Relaxed structures from a DFT study of cyclo[C(CHO)CHCHCHCH] adsorbed on Ir(100)

They can include metastable forms and reference structures, such as a clean host or a free molecule. Learned potentials proposed many of the starting structures, and made any amorphous part.

A slab (C6H5Ir80O), relaxed in rev-vdW-DF2 with the first 48 atoms held:
92
Lattice="10.9144 0 0 0 10.9144 0 0 0 22.5" pbc="T T F"
Ir 0 0 6
Ir 2.729 0 6
Ir 5.457 0 6
Ir 8.186 0 6
Ir 0 2.729 6
Ir 2.729 2.729 6
Ir 5.457 2.729 6
Ir 8.186 2.729 6
Ir 0 5.457 6
Ir 2.729 5.457 6
Ir 5.457 5.457 6
Ir 8.186 5.457 6
Ir 0 8.186 6
Ir 2.729 8.186 6
Ir 5.457 8.186 6
Ir 8.186 8.186 6
Ir 1.364 1.364 7.929
Ir 4.093 1.364 7.929
Ir 6.822 1.364 7.929
Ir 9.55 1.364 7.929
Ir 1.364 4.093 7.929
Ir 4.093 4.093 7.929
Ir 6.822 4.093 7.929
Ir 9.55 4.093 7.929
Ir 1.364 6.822 7.929
Ir 4.093 6.822 7.929
Ir 6.822 6.822 7.929
Ir 9.55 6.822 7.929
Ir 1.364 9.55 7.929
Ir 4.093 9.55 7.929
Ir 6.822 9.55 7.929
Ir 9.55 9.55 7.929
Ir 0 0 9.859
Ir 2.729 0 9.859
Ir 5.457 0 9.859
Ir 8.186 0 9.859
Ir 0 2.729 9.859
Ir 2.729 2.729 9.859
Ir 5.457 2.729 9.859
Ir 8.186 2.729 9.859
Ir 0 5.457 9.859
Ir 2.729 5.457 9.859
Ir 5.457 5.457 9.859
Ir 8.186 5.457 9.859
Ir 0 8.186 9.859
Ir 2.729 8.186 9.859
Ir 5.457 8.186 9.859
Ir 8.186 8.186 9.859
Ir 1.355 1.37 11.795
Ir 4.095 1.358 11.82
Ir 6.814 1.367 11.839
Ir 9.553 1.37 11.84
Ir 1.354 4.096 11.813
Ir 4.097 4.089 11.819
Ir 6.818 4.09 11.829
Ir 9.547 4.094 11.829
Ir 1.355 6.822 11.802
Ir 4.101 6.823 11.802
Ir 6.826 6.82 11.812
Ir 9.546 6.823 11.812
Ir 1.352 9.54 11.806
Ir 4.125 9.553 11.833
Ir 6.82 9.564 11.841
Ir 9.55 9.553 11.828
Ir 2.726 5.495 13.619
Ir 5.455 5.458 13.643
Ir 8.184 5.455 13.641
Ir 10.91 5.476 13.64
Ir 0 8.175 13.642
Ir 2.731 8.169 13.622
Ir 5.462 8.153 13.644
Ir 8.191 8.179 13.641
Ir 2.702 10.874 13.604
Ir 0.038 0.022 13.713
Ir 8.206 -0.001 13.652
Ir 0.01 2.73 13.702
Ir 5.414 2.718 13.729
Ir 8.172 2.731 13.657
Ir 2.716 2.798 13.666
Ir 5.482 10.882 13.731
C 2.366 0.382 15.627
C 3.097 1.675 15.611
C 4.599 1.776 15.633
O 5.215 0.562 15.654
C 0.893 0.683 15.653
C 0.749 2.18 15.69
C 2.127 2.75 15.731
H 2.343 3.712 16.2
H 2.773 10.473 16.225
H 0.277 0.105 16.354
H 5.002 2.494 16.372
H 10.906 2.599 16.363

A slab (C6H5Ir80O), relaxed in rev-vdW-DF2 with the first 48 atoms held:
92
Lattice="10.9144 0 0 0 10.9144 0 0 0 22.5" pbc="T T F"
Ir 0 0 6
Ir 2.729 0 6
Ir 5.457 0 6
Ir 8.186 0 6
Ir 0 2.729 6
Ir 2.729 2.729 6
Ir 5.457 2.729 6
Ir 8.186 2.729 6
Ir 0 5.457 6
Ir 2.729 5.457 6
Ir 5.457 5.457 6
Ir 8.186 5.457 6
Ir 0 8.186 6
Ir 2.729 8.186 6
Ir 5.457 8.186 6
Ir 8.186 8.186 6
Ir 1.364 1.364 7.929
Ir 4.093 1.364 7.929
Ir 6.822 1.364 7.929
Ir 9.55 1.364 7.929
Ir 1.364 4.093 7.929
Ir 4.093 4.093 7.929
Ir 6.822 4.093 7.929
Ir 9.55 4.093 7.929
Ir 1.364 6.822 7.929
Ir 4.093 6.822 7.929
Ir 6.822 6.822 7.929
Ir 9.55 6.822 7.929
Ir 1.364 9.55 7.929
Ir 4.093 9.55 7.929
Ir 6.822 9.55 7.929
Ir 9.55 9.55 7.929
Ir 0 0 9.859
Ir 2.729 0 9.859
Ir 5.457 0 9.859
Ir 8.186 0 9.859
Ir 0 2.729 9.859
Ir 2.729 2.729 9.859
Ir 5.457 2.729 9.859
Ir 8.186 2.729 9.859
Ir 0 5.457 9.859
Ir 2.729 5.457 9.859
Ir 5.457 5.457 9.859
Ir 8.186 5.457 9.859
Ir 0 8.186 9.859
Ir 2.729 8.186 9.859
Ir 5.457 8.186 9.859
Ir 8.186 8.186 9.859
Ir 1.373 1.37 11.805
Ir 4.091 1.373 11.795
Ir 6.816 1.372 11.811
Ir 9.555 1.369 11.819
Ir 1.365 4.106 11.805
Ir 4.101 4.103 11.806
Ir 9.53 4.079 11.846
Ir 1.348 6.837 11.836
Ir 4.092 6.819 11.812
Ir 6.826 6.817 11.828
Ir 9.545 6.83 11.849
Ir 1.364 9.544 11.821
Ir 4.088 9.546 11.8
Ir 6.823 9.543 11.81
Ir 9.562 9.539 11.819
Ir 6.84 4.072 11.852
Ir 2.744 0.007 13.626
Ir 5.42 0.002 13.618
Ir 0.042 2.746 13.627
Ir 2.737 2.732 13.629
Ir 5.427 2.728 13.638
Ir 0.006 5.437 13.642
Ir 2.733 5.456 13.638
Ir 5.455 5.458 13.642
Ir 2.758 8.189 13.634
Ir 5.443 8.188 13.634
Ir 0.017 0.024 13.65
Ir 8.181 5.46 13.662
Ir 8.165 8.201 13.713
Ir 8.13 10.902 13.655
Ir 8.198 2.728 13.753
Ir 0.046 8.172 13.768
C 9.003 10.487 15.648
C 8.072 0.692 15.699
O 8.448 1.981 15.69
C 8.586 9.043 15.704
C 10.485 10.56 15.684
C 9.83 8.272 15.822
C 0.045 9.157 15.797
H 7.069 0.493 16.116
H 9.855 7.26 16.222
H 1.009 8.913 16.242
H 0.039 0.431 16.288
H 7.703 8.769 16.292

A slab (C6H5Ir80O), relaxed in rev-vdW-DF2 with the first 48 atoms held:
92
Lattice="10.9144 0 0 0 10.9144 0 0 0 22.5" pbc="T T F"
Ir 0 0 6
Ir 2.729 0 6
Ir 5.457 0 6
Ir 8.186 0 6
Ir 0 2.729 6
Ir 2.729 2.729 6
Ir 5.457 2.729 6
Ir 8.186 2.729 6
Ir 0 5.457 6
Ir 2.729 5.457 6
Ir 5.457 5.457 6
Ir 8.186 5.457 6
Ir 0 8.186 6
Ir 2.729 8.186 6
Ir 5.457 8.186 6
Ir 8.186 8.186 6
Ir 1.364 1.364 7.929
Ir 4.093 1.364 7.929
Ir 6.822 1.364 7.929
Ir 9.55 1.364 7.929
Ir 1.364 4.093 7.929
Ir 4.093 4.093 7.929
Ir 6.822 4.093 7.929
Ir 9.55 4.093 7.929
Ir 1.364 6.822 7.929
Ir 4.093 6.822 7.929
Ir 6.822 6.822 7.929
Ir 9.55 6.822 7.929
Ir 1.364 9.55 7.929
Ir 4.093 9.55 7.929
Ir 6.822 9.55 7.929
Ir 9.55 9.55 7.929
Ir 0 0 9.859
Ir 2.729 0 9.859
Ir 5.457 0 9.859
Ir 8.186 0 9.859
Ir 0 2.729 9.859
Ir 2.729 2.729 9.859
Ir 5.457 2.729 9.859
Ir 8.186 2.729 9.859
Ir 0 5.457 9.859
Ir 2.729 5.457 9.859
Ir 5.457 5.457 9.859
Ir 8.186 5.457 9.859
Ir 0 8.186 9.859
Ir 2.729 8.186 9.859
Ir 5.457 8.186 9.859
Ir 8.186 8.186 9.859
Ir 1.361 1.363 11.829
Ir 4.082 1.361 11.813
Ir 6.826 1.368 11.819
Ir 9.547 1.367 11.829
Ir 1.367 4.087 11.84
Ir 4.084 4.088 11.795
Ir 6.823 4.099 11.82
Ir 9.542 4.091 11.839
Ir 1.364 6.819 11.828
Ir 4.08 6.831 11.806
Ir 6.853 6.819 11.833
Ir 9.549 6.808 11.841
Ir 1.36 9.549 11.812
Ir 4.084 9.55 11.802
Ir 6.829 9.549 11.802
Ir 9.554 9.551 11.812
Ir 10.913 0.002 13.641
Ir 5.43 5.498 13.605
Ir 0.006 8.192 13.641
Ir 2.729 8.196 13.642
Ir 5.459 8.202 13.622
Ir 8.191 8.218 13.644
Ir 2.724 10.896 13.64
Ir 5.454 10.876 13.619
Ir 8.184 10.913 13.644
Ir 2.738 2.726 13.701
Ir 5.444 2.658 13.666
Ir 8.142 2.739 13.73
Ir 10.9 2.726 13.657
Ir 2.766 5.434 13.713
Ir 0.02 5.458 13.652
Ir 8.21 5.489 13.731
C 7.325 3.682 15.634
C 5.823 3.783 15.611
C 5.089 5.074 15.628
C 4.855 2.706 15.73
C 3.476 3.273 15.69
C 3.616 4.77 15.654
O 7.942 4.896 15.655
H 5.073 1.744 16.2
H 5.492 5.899 16.226
H 2.719 2.852 16.363
H 7.727 2.965 16.374
H 2.998 5.346 16.355

A slab (C6H5Ir80O), relaxed in rev-vdW-DF2 with the first 48 atoms held:
92
Lattice="10.9144 0 0 0 10.9144 0 0 0 22.5" pbc="T T F"
Ir 0 0 6
Ir 2.729 0 6
Ir 5.457 0 6
Ir 8.186 0 6
Ir 0 2.729 6
Ir 2.729 2.729 6
Ir 5.457 2.729 6
Ir 8.186 2.729 6
Ir 0 5.457 6
Ir 2.729 5.457 6
Ir 5.457 5.457 6
Ir 8.186 5.457 6
Ir 0 8.186 6
Ir 2.729 8.186 6
Ir 5.457 8.186 6
Ir 8.186 8.186 6
Ir 1.364 1.364 7.929
Ir 4.093 1.364 7.929
Ir 6.822 1.364 7.929
Ir 9.55 1.364 7.929
Ir 1.364 4.093 7.929
Ir 4.093 4.093 7.929
Ir 6.822 4.093 7.929
Ir 9.55 4.093 7.929
Ir 1.364 6.822 7.929
Ir 4.093 6.822 7.929
Ir 6.822 6.822 7.929
Ir 9.55 6.822 7.929
Ir 1.364 9.55 7.929
Ir 4.093 9.55 7.929
Ir 6.822 9.55 7.929
Ir 9.55 9.55 7.929
Ir 0 0 9.859
Ir 2.729 0 9.859
Ir 5.457 0 9.859
Ir 8.186 0 9.859
Ir 0 2.729 9.859
Ir 2.729 2.729 9.859
Ir 5.457 2.729 9.859
Ir 8.186 2.729 9.859
Ir 0 5.457 9.859
Ir 2.729 5.457 9.859
Ir 5.457 5.457 9.859
Ir 8.186 5.457 9.859
Ir 0 8.186 9.859
Ir 2.729 8.186 9.859
Ir 5.457 8.186 9.859
Ir 8.186 8.186 9.859
Ir 1.368 1.363 11.819
Ir 4.1 1.378 11.844
Ir 6.821 1.383 11.836
Ir 9.54 1.373 11.827
Ir 1.371 4.094 11.826
Ir 4.093 4.092 11.812
Ir 6.819 4.099 11.841
Ir 9.55 4.097 11.823
Ir 1.355 6.826 11.816
Ir 4.081 6.835 11.801
Ir 6.827 6.822 11.815
Ir 9.534 6.803 11.838
Ir 9.555 9.547 11.804
Ir 1.357 9.55 11.81
Ir 4.086 9.559 11.802
Ir 6.825 9.553 11.797
Ir 0.008 2.728 13.632
Ir 5.425 5.509 13.638
Ir 10.911 5.463 13.643
Ir 0 8.19 13.638
Ir 2.725 8.203 13.633
Ir 5.453 8.205 13.623
Ir 8.181 8.206 13.636
Ir 0.003 10.909 13.64
Ir 2.721 10.893 13.64
Ir 5.458 10.871 13.634
Ir 8.188 10.878 13.636
Ir 8.253 2.646 13.701
Ir 2.707 2.746 13.704
Ir 2.739 5.468 13.68
Ir 8.183 5.526 13.71
Ir 5.467 2.664 13.771
O 7.934 3.99 15.388
C 4.934 5.1 15.646
C 6.846 3.242 15.658
C 3.119 3.482 15.718
C 5.482 3.723 15.71
C 3.43 4.949 15.659
C 4.394 2.764 15.784
H 4.487 1.762 16.204
H 7.07 2.325 16.221
H 2.268 3.147 16.318
H 2.869 5.612 16.328
H 5.388 5.871 16.28
